clean Si0.25Ge0.75(001)-2×1, band of the antisymmetric Si-H stretch of SiH2 bonded to two Si (one mode per cell) at the reacting site after the step Si2H6(g) → Si2H5* + H* (at the two atoms of one dimer (bare Si and bare Si)), 2.5 nm² cell | rev-vdW-DF2 (remark: not checked against measurements; the product may have lower forms) | infrared intensity I⊥ (per cell, field perpendicular to the surface plane): 0.1 km/mol
a-InGaZnO4 (6.9 OH/nm²), band of the Ti-O stretch of O bonded to Ga and Ti (one mode per cell) at the reacting site after the step O-H* + TiCl4 → O-TiCl3* + HCl, 1.2 nm² per periodic cell | DFT-PBEsol (remark: not checked against measurements; one small patch, and a learned potential made the glass; the product may have lower forms; rough, from few k-points) | IR intensity per cell summed over both in-plane directions: 280 km/mol
(0001)-oriented β-Si3N4 with 6.0 NH2 and 6.0 NH surface species per nm², band of the antisymmetric N-H stretch of weakly hydrogen-bonded NH2 bonded to Hf and Si (mixed with the N-H stretch of weakly hydrogen-bonded NH bonded to two Si; one mode per cell) at the reacting site after the step N-H* + Hf(NMe2)4 → N-Hf(NMe2)3* + HNMe2, 1.5 nm² per periodic cell | DFT-PBEsol (remark: not checked against measurements; the product may have lower forms; rough, from few k-points) | IR intensity per cell summed over both in-plane directions: 59 km/mol
clean Si(111)-2 × 2 bearing adatoms, band of the Si-B stretch of BH3 bonded to Si (one mode per cell) at the reacting site after the step B2H6(g) → BH3* + BH3(g) (at an adatom and the nearest rest atom (bare Si and bare Si)), 1.5 nm² per periodic cell | DFT-PBEsol (remark: not checked against measurements; the product may have lower forms) | infrared intensity I⊥ (per cell, field perpendicular to the surface plane): 4.4 km/mol
OH-terminated α-Al2O3(0001) with 15.3 bridging OH nm⁻², band of the skeletal bend at CH bonded to two C (mixed with the skeletal bend at C bonded to two C and Si; the 4th highest in wavenumber of 4 such; one mode per cell) at the reacting site after the step O-H* + SiPh(OMe)3 → O-SiPh(OMe)2* + MeOH, 1.4 nm² per periodic cell | r2SCAN+rVV10 (remark: not checked against measurements; the product may have lower forms) | infrared intensity I⊥ (per cell, field perpendicular to the surface plane): 0.3 km/mol
low-cristobalite SiO2(101) (single-silanol coverage: 4.9 nm⁻²), band of the Mo-Cl stretch of Cl bonded to Mo (mixed with the Mo-S stretch of SH bonded to Mo; one mode per cell) at the reacting site after the step O-MoOCl3* + H2S → O-MoOCl2(SH)* + HCl (earlier: MoOCl4 binds at O-H and loses Cl as HCl), 1.6 nm² per periodic cell | DFT-PBEsol (remark: not checked against measurements; the product may have lower forms; less sure, as it couples to atoms that were held; rough, from few k-points) | IR intensity per cell summed over both in-plane directions: 160 km/mol
hydroxylated (-111)-oriented monoclinic HfO2 surface with 2.3 × 10¹⁴ terminal and 2.3 × 10¹⁴ bridging OH per cm², band of the Hf-O stretch of O bonded to Hf and Mo (mixed with the antisymmetric Hf-O stretch of O bonded to three Hf and Mo; Mo-O stretch of O bonded to three Hf and Mo; one mode per cell) at the reacting site after the step O-H* + MoO2Cl2 → O-MoO2Cl* + HCl, 1.3 nm² per periodic cell | DFT-PBEsol (remark: not checked against measurements; the product may have lower forms) | infrared intensity I⊥ (per cell, field perpendicular to the surface plane): 8.2 km/mol
Ru(0001), with a quarter layer of O in hcp hollows (2×2), band of the twist of CH2 bonded to C and Ru (mixed with the C-C stretch of CH bonded to two C and Pt; bend of CH bonded to two C and Pt; one mode per cell) at the reacting site after the step Pt(MeCp)Me3 → C9H15Pt* + H* (Pt(MeCp)Me3 dissociates at a C-H bond of the ring's methyl), 1.0 nm² cell | r2SCAN+rVV10 (remark: not checked against measurements; the product may have lower forms) | infrared intensity I⊥ (per cell, field perpendicular to the surface plane): 1.9 km/mol
clean Mo(110) surface, band of the antisymmetric deformation of CH3 bonded to N (the lower in wavenumber of 2 such; 2 modes per cell) at the reacting site before the step NMe2* → NMe* + CH3* (earlier: NMe2 is adsorbed alone), 1.1 nm² per periodic cell | rev-vdW-DF2 (remark: not checked against measurements) | infrared intensity I⊥ (per cell, field perpendicular to the surface plane): 0.0 km/mol